r2SCAN+U predicts that SrMo2O2(P2O7)2 in P21/c, #14 (absolute temperature 300 K) has a median free path (heat carriers) of 10 nm, a median speed (heat carriers) of 2.7 km/s and a median lifetime (heat carriers) of 4.0 ps.
r2SCAN gives ZnAlBS4 in I-4, #82 (absolute temperature 600 K) a median free path (heat carriers) of 89 nm, a median speed (heat carriers) of 3.5 km/s and a median lifetime (heat carriers) of 24 ps.